Computed values

crystal & symmetry & theory & result \\
\hline
Pt$_3$Sr$_2$ & Cmce & r2SCAN & λ at the reflectance dip 640 nm; minimum reflectance of the dip 43 % \\
BiEu$_2$CaNa$_3$Sb$_2$ & Amm2 & r2SCAN+rVV10 shifted to the HSE06 gap & a-axis refractive index at 589 nm 2.99; refractive index n$_b$ at 589 nm 3.29; refractive index at 589 nm for light polarized along c 3.05 \\